Computed values

PBEsol run on Rb2CuTaSe4 [P-1], Cd at the Cu position, 1 in 4 (remark: doubtful: it relaxed to a cell whose proportions differ from the given one's by over 8%) finished: net magnetic moment of the simulation cell (spin only) = 1 Bohr magnetons, maximum local spin moment = 0.189 Bohr magnetons
PBEsol run on orthorhombic dicadmium stannate, vanadium at the Sn position, 1 in 4 finished: net magnetic moment of the simulation cell (spin only) = 0.938 Bohr magnetons, maximum local spin moment = 0.759 Bohr magnetons
r²SCAN run on In4Ga3Sb7 [Cm], neutral Sb-on-Ga antisite defect (site 1 of 3), 42-atom cell (remark: doubtful) finished: net magnetic moment of the simulation cell (spin only) = 0.444 Bohr magnetons, maximum local spin moment = 0.067 Bohr magnetons
BEEF-vdW run on geikielite (magnesium titanium trioxide), Cr at the Mg position, 1 in 14 finished: net magnetic moment of the simulation cell (spin only) = 4 Bohr magnetons, maximum local spin moment = 3.049 Bohr magnetons